First-principles data

| crystal | symmetry | theory | remark | result | observed |
|---|---|---|---|---|---|
| cubic LaMg (100)/cubic ScSe (100) stack | - | r²SCAN+rVV10 | - | work of separation 1.55 J m⁻²; minimum distance across the interface d_min 2.95 Å; contact potential difference Φ(film) − Φ(substrate) -0.411 eV | - |
| cubic ZnSe (100)/tetragonal SrO2 (001) stack | - | r²SCAN+rVV10 | - | work of separation 0.438 J m⁻²; minimum distance across the interface d_min 2.16 Å; interface dipole 1.24 eV | - |
| AuNi gate on amorphous Al2O3 | - | r²SCAN with HSE06 band edges | a learned potential made the glass; doubtful | Schottky barrier Φp 3.52 eV | - |
| Bi (0001) in contact with tungsten carbide-structured MoC (10−10) | - | r²SCAN+rVV10 | - | work of separation 1.00 J m⁻²; adhesion work (no more than twice the surface energy of the metal) 0.622 J m⁻²; contact angle 0 °; metal–substrate distance 2.20 Å | - |
| NiAl (110) in contact with TaN-terminated ε-Fe2N-structured Ta2N (10−11) | - | r²SCAN+rVV10 | - | work of separation 2.63 J m⁻²; adhesion work (no more than twice the surface energy of the metal) 2.63 J m⁻²; contact angle 71.5 °; metal–substrate distance 2.01 Å | - |
| Sc3Ni2In4 | P-6, No. 174 | DFT-r2SCAN | - | mean atomic volume 19.2 Å³/atom | - |
| Ge/AlAs on a (110) AlAs substrate | - | HSE06+SOC | - | VBO (first layer − the second layer) 1.27 eV; calculated energy gap of the first layer 0.670 eV; calculated energy gap of the second layer 1.99 eV | the interface of Ge with AlAs: valence band offset = 0.95 eV (in size, photoemission) |
| P-3m1 NiTe2(0001) on Fm-3m Cu(111) | - | r²SCAN+rVV10 | - | work of separation 1.63 J m⁻²; minimum distance across the interface d_min 2.49 Å; contact potential difference Φ(film) − Φ(substrate) -0.245 eV | - |